First-principles data

formula  symmetry  system  functional  result  measured
indium nitride InN  -  (10-10)-plane biaxial strain: +1.5%  GFN1-xTB (tight binding)  wavenumber of the lowest-lying optical phonon at the Brillouin zone centre (negative if imaginary) 68.79 cm^-1  -
quartz (O$_2$Si)  P3$_2$21, no. 154  -  DFT (PBE)  wavenumber of the lowest-lying optical phonon at the Brillouin zone centre (negative if imaginary) 112.4 cm^-1; mean clamped-ion dielectric constant 2.418; long-wavelength refractive index n$_∞$ averaged over polarisation directions 1.555; linear birefringence (e-ray index minus o-ray index) 0.010  electronic permittivity 2.4 (α-quartz), refractive index 1.55 (quartz, average index), size of the birefringence 0.009 (quartz (amethyst), single crystal)
Ni2Si  I4/mmm  on the lattice of Pt2Si  DFT (PBEsol)  wavenumber of the lowest-lying optical phonon at the Brillouin zone centre (negative if imaginary) 119.0 cm^-1  -
CoCuAl intermetallic  Pmmm, no. 47  -  EAM (force field)  wavenumber of the lowest-lying optical phonon at the Brillouin zone centre (negative if imaginary) -74.67 cm^-1  -
Pb2Au  I4/mcm  -  DFT (LDA)  wavenumber of the lowest-lying optical phonon at the Brillouin zone centre (negative if imaginary) 38.57 cm^-1  -
GeHfIn$_2$O$_7$  Cm, no. 8  -  PET-OMat-S (machine-learned potential)  wavenumber of the lowest-lying optical phonon at the Brillouin zone centre (negative if imaginary) 77.43 cm^-1  -
Hg$_3$Se$_2$Te  P3m1, no. 156  -  DFT (LDA)  wavenumber of the lowest-lying optical phonon at the Brillouin zone centre (negative if imaginary) 18.28 cm^-1  -
AuCu$_2$ intermetallic  P-3m1, no. 164  ε_[0001] = -1%, uniaxial  DFT (LDA)  wavenumber of the lowest-lying optical phonon at the Brillouin zone centre (negative if imaginary) 80.73 cm^-1  -
Ga2AlAs2Sb  P3m1  -  DFT (PBEsol)  wavenumber of the lowest-lying optical phonon at the Brillouin zone centre (negative if imaginary) 45.67 cm^-1  -
tetragonal perovskite O$_3$RbTa  P4mm, no. 99  -  DFT (LDA)  wavenumber of the lowest-lying optical phonon at the Brillouin zone centre (negative if imaginary) 58.45 cm^-1  -
Ta2Nb2CN3  Cm  -  PET-MAD-S 1.6 (machine-learned potential)  wavenumber of the lowest-lying optical phonon at the Brillouin zone centre (negative if imaginary) 115.5 cm^-1  -
GeO$_4$Ti  F-43m, no. 216  at 4.5 GPa  DFT (PBEsol)  wavenumber of the lowest-lying optical phonon at the Brillouin zone centre (negative if imaginary) -130.8 cm^-1  -
ordered Hg$_{0.2}$Mg$_{0.8}$Te  I-4, no. 82  -  PET-OMat-S (machine-learned potential)  wavenumber of the lowest-lying optical phonon at the Brillouin zone centre (negative if imaginary) 35.10 cm^-1  -
hafnium zirconium aluminum carbide HfZrAl$_3$C$_4$  P-6m2, no. 187  -  PET-OMat-S (machine-learned potential)  wavenumber of the lowest-lying optical phonon at the Brillouin zone centre (negative if imaginary) 57.71 cm^-1  -
Ge$_2$PbSi  P-4m2, no. 115  -  PET-OMat-S (machine-learned potential)  wavenumber of the lowest-lying optical phonon at the Brillouin zone centre (negative if imaginary) 51.39 cm^-1  -
ordered Hg$_{0.5}$Zn$_{0.5}$Se  R-3m, no. 166  at the lattice parameters of PbZnSe$_2$  PET-MAD-S 1.6 (machine-learned potential)  wavenumber of the lowest-lying optical phonon at the Brillouin zone centre (negative if imaginary) -92.91 cm^-1  -
AsO$_5$P  Cc, no. 9  -  MACE-MPA-0 (machine-learned potential)  wavenumber of the lowest-lying optical phonon at the Brillouin zone centre (negative if imaginary) 64.01 cm^-1  -
Y$_2$CH$_2$  I-4m2, no. 119  -  PET-OMAD-S (machine-learned potential)  wavenumber of the lowest-lying optical phonon at the Brillouin zone centre (negative if imaginary) 141.6 cm^-1  -
HfTiS4  P-3m1  +1.2% uniaxial strain along [0001]  optB88-vdW  wavenumber of the lowest-lying optical phonon at the Brillouin zone centre (negative if imaginary) -67.60 cm^-1  -
barium calcium silicide BaCa$_4$Si$_3$  P4/mmm, no. 123  -  SevenNet-l3i5 (machine-learned potential)  wavenumber of the lowest-lying optical phonon at the Brillouin zone centre (negative if imaginary) 49.76 cm^-1  -
CGeSi$_2$  I-42d, no. 122  (001) in-plane biaxial strain of +2%, no out-of-plane cell relaxation  PET-MAD-S 1.6+D3(BJ) (machine-learned potential)  wavenumber of the lowest-lying optical phonon at the Brillouin zone centre (negative if imaginary) 164.0 cm^-1  -
Heusler Rh2CuSn  Fm-3m  +1.2% biaxial strain in the (001) plane  DFT (r2SCAN)  wavenumber of the lowest-lying optical phonon at the Brillouin zone centre (negative if imaginary) 162.9 cm^-1  -
w-BN  P6$_3$mc, no. 186  (0001)-plane biaxial strain: -3%  DFT (PBEsol)  wavenumber of the lowest-lying optical phonon at the Brillouin zone centre (negative if imaginary) 474.9 cm^-1; mean clamped-ion dielectric constant 4.553  unstrained BN (phase not stated): electronic permittivity 4.5
TaSi2C3  P3m1  -  MACE-MPA-0 (machine-learned potential)  wavenumber of the lowest-lying optical phonon at the Brillouin zone centre (negative if imaginary) 51.60 cm^-1  -
BiSb3S6  R3m  -  SevenNet-l3i5+D3(BJ) (machine-learned potential)  wavenumber of the lowest-lying optical phonon at the Brillouin zone centre (negative if imaginary) 28.23 cm^-1  -
GeSi3O8  Cmmm  +3% biaxial strain in the (010) plane, other dimensions held  PET-MAD-S 1.6 (machine-learned potential)  wavenumber of the lowest-lying optical phonon at the Brillouin zone centre (negative if imaginary) 235.7 cm^-1  -
indium chromium oxide In$_2$CrO$_6$  P-31m, no. 162  +3% [0001] uniaxial strain, lateral dimensions fixed  MACE-MPA-0+D3(BJ) (machine-learned potential)  wavenumber of the lowest-lying optical phonon at the Brillouin zone centre (negative if imaginary) 53.52 cm^-1  -
platinum palladium nickel silicide PtPd$_2$NiSi$_4$  Pm, no. 6  -  DFT (PBEsol)  wavenumber of the lowest-lying optical phonon at the Brillouin zone centre (negative if imaginary) 88.83 cm^-1  -
ordered Ge$_{0.25}$Si$_{0.75}$  P2/m, no. 10  (001)-plane biaxial strain: +2.4%  DFT (r2SCAN)  wavenumber of the lowest-lying optical phonon at the Brillouin zone centre (negative if imaginary) 89.49 cm^-1  -
H2MnO2  -  sheet  DFT (r2SCAN)  wavenumber of the lowest-lying optical phonon at the Brillouin zone centre (negative if imaginary) 226.4 cm^-1  -
F$_2$Na$_4$Se$_2$Sr  P4/mmm, no. 123  -  PET-MAD-S 1.6+D3(BJ) (machine-learned potential)  wavenumber of the lowest-lying optical phonon at the Brillouin zone centre (negative if imaginary) -26.19 cm^-1  -
HgO2  Pa-3  -  DFT (PBE)  wavenumber of the lowest-lying optical phonon at the Brillouin zone centre (negative if imaginary) 41.10 cm^-1  -